First-principles data

compound, space group, system, method, remark, result
InAl2As3, Cc, "(010) surface, 18.5 Å film", PBEsol, -, IP 5.19 eV
Al3Cu4, "R-3, #148", "V_Al^× defect, 28-atom cell, Cu-rich growth conditions", PBEsol, -, formation enthalpy 0.25 eV
La4Pt3Au, Pmm2, "neutral Au-on-Pt antisite (site 3 of 3), 32-atom cell", MS-PBEl, -, electronic DOS in a window of about ±0.4 eV centered on the Fermi energy 0.753 states/eV per atom
K2SiAsP, Ima2, -, PBEsol+D3(BJ), -, theoretical E_gap 1.05 eV
Pt4SSe4Te3, "Pm, #6", "two-dimensional crystal, 1-layer", rVV10, -, theoretical E_gap 0.18 eV
Al4ScY5(1 1 0) surface, "P4/mmm, #123", 7.5 Å thick, r²SCAN, -, E_surf 1.20 J/m2
Al12Mo2TaTi, "Fmmm, #69", "Si_Al defect (next to 8 Al and 4 Mo), 1 in every 24 substituted", r²SCAN, -, electronic DOS in a window of about ±0.4 eV centered on the Fermi energy 0.337 states/eV per atom
AgAuSb(1 1 0) surface, "F-43m, #216", 4.5 Å thick, HSE06, doubtful: it includes the strain energy of another functional's geometry, E_surf 0.61 J/m2
Hg2ZnS3, Cmc21, "(010) surface, 7.0 Å film", optB88-vdW, -, IP 5.89 eV
Ag2HgSe2SnTe2, "C2, #5", "Au_Ag defect, 1 in every 8 substituted", r²SCAN+SOC, doubtful: it includes the strain energy of another functional's geometry, substitution energy E_sub 0.43 eV
Al7Ti3, "P-1, #2", "Sn_Al defect (site 3 of 4), 1 in every 21 substituted", PBEsol, -, substitution energy E_sub 0.57 eV
AlGaN2Zr6, "Amm2, #38", -, MACE-MPA-0 (machine-learned potential), -, volume per atom 17.2 A^3/atom
D022 Al3Ti, -, "Pt_Al defect (site 2 of 2), 1 in every 27 substituted", rev-vdW-DF2, -, electronic DOS in a window of about ±0.4 eV centered on the Fermi energy 0.545 states/eV per atom
Sc2C, P-3m1, "Fe substituting for Sc, 1 in 18", rSCAN, "doubtful: the cells may be in different spin or electronic states, so their differences needn't come from the stated change", electronic DOS in a window of about ±0.4 eV centered on the Fermi energy 0.563 states/eV per atom
H4I2O2Sr, "C2/m, #12", "O_i^× defect, pure-element reservoirs, 27-atom supercell", r²SCAN, -, formation enthalpy 0.57 eV
BaBr2H, "P2/m, #10", -, DSH, -, theoretical largest energy gap near the Fermi level 7.322 eV; theoretical energy gap between occupied and unoccupied states 7.322 eV